Computed values

At the r²SCAN+rVV10 level, Fe(CO)5 adsorbed on α-cristobalite SiO2(101) with 4.9 single silanols per nm² (coverage 0.61 per nm², intact) shows an E_def(surface) of 0.03 eV, a molecular deformation energy on adsorption of 0.01 eV, an interaction energy of adsorbate and substrate frozen in their adsorbed geometries of -0.58 eV and an E_ads,nl (nonlocal dispersion part of the adsorption energy) of -0.34 eV.
At the r²SCAN+rVV10 level, 1-dimethylamino-2-methyl-2-propanol adsorbed on hydroxylated α-Al2O3(0001), with 15.3 bridging OH per nm² (coverage 0.73 per nm², intact) shows an E_def(surface) of 0.08 eV, a molecular deformation energy on adsorption of 0.14 eV, an interaction energy of adsorbate and substrate frozen in their adsorbed geometries of -1.33 eV and an E_ads,nl (nonlocal dispersion part of the adsorption energy) of -0.46 eV.
At the r²SCAN+rVV10 level, AlMe2Cl adsorbed on Si(111), with one OH on each top Si atom (molecularly adsorbed at 0.87 per nm²) (remark: an idealized termination) shows an E_def(surface) of 0.57 eV, a molecular deformation energy on adsorption of 0.50 eV, an interaction energy of adsorbate and substrate frozen in their adsorbed geometries of -2.64 eV and an E_ads,nl (nonlocal dispersion part of the adsorption energy) of -0.33 eV.